Calculated properties

With AM05, we obtain for Zr2LaKO6 (Amm2) an orientationally averaged effective hole mass (harmonic average) of 1.401 mₑ.

Calculations on AlIn4P5 (Imm2) (at a pressure of 4 GPa) with AM05 yield an orientationally averaged effective hole mass (harmonic average) of 0.207 mₑ.

With PBE+D3(BJ), we obtain for SbSI (Pnma) (under biaxial strain of -1% in the (001) plane) an orientationally averaged effective hole mass (harmonic average) of 0.541 mₑ, a strain energy E_s of 0.954 meV per atom and a mean in-plane normal stress in the tension-positive convention of -0.516 GPa.

Calculations on Li4PCl (R-3m) with DFT (PBEsol) (remark: doubtful) yield an orientationally averaged effective hole mass (harmonic average) of 0.464 mₑ.

Calculations on WSe3 (P4/ncc) with revTPSS yield an orientationally averaged effective hole mass (harmonic average) of 1.128 mₑ.

With DFT (PBEsol), we obtain for TiPbO2Se (P4mm) an orientationally averaged effective hole mass (harmonic average) of 0.514 mₑ.

With r2SCAN meta-GGA, we obtain for K3ClI2 (P-3m1) an orientationally averaged effective hole mass (harmonic average) of 1.266 mₑ.

With DFT-LDA, we obtain for ZrCs2F6 (P-3m1) (remark: doubtful) an orientationally averaged effective hole mass (harmonic average) of 2.362 mₑ.

Calculations on tetragonal NbLaO4 (+4.5% shear, axes [110] and [001]) with DFT (PBE) (remark: doubtful) yield an orientationally averaged effective hole mass (harmonic average) of 2.290 mₑ.

Calculations on TiSiO4 (F-43m) with DFT (PBE) (remark: doubtful) yield an orientationally averaged effective hole mass (harmonic average) of 1.657 mₑ.

With r2SCAN meta-GGA, we obtain for GaInS2 (P-6m2) an orientationally averaged effective hole mass (harmonic average) of 0.415 mₑ.

With r2SCAN meta-GGA, we obtain for Ba2TiSnO6 (P4/mmm) (-2.4% biaxial strain in the (100) plane) (remark: doubtful) an orientationally averaged effective hole mass (harmonic average) of 1.134 mₑ.

Calculations on Ti2N2Se (Cmc21) with DFT (PBE) yield an orientationally averaged effective hole mass (harmonic average) of 0.884 mₑ.

Calculations on ZnIn2HfO6 (R-3) with DFT (PBE) (remark: doubtful) yield an orientationally averaged effective hole mass (harmonic average) of 1.397 mₑ.

Calculations on cubic AlN (F-43m) (at a pressure of 3 GPa) with MS2 (remark: doubtful) yield an orientationally averaged effective hole mass (harmonic average) of 0.675 mₑ.

Calculations on TiSnPb2O6 (P21/c) (under biaxial strain of +3% in the (001) plane, other dimensions fixed) with DFT-LDA (remark: doubtful) yield an orientationally averaged effective hole mass (harmonic average) of 1.108 mₑ.